Calculated properties

crystal, space group, system, method, carbon–carbon bond distance in the defect centre [Å], total spin moment m_spin [μ_B]
polar orthorhombic hafnium(IV) oxide, Pca21, "carbon-on-oxygen substitution next to a carbon-on-oxygen substitution (C(O)–C(O)), charge -1, at a 4-fold site of O, C1 symmetry", r²SCAN, 1.480, 1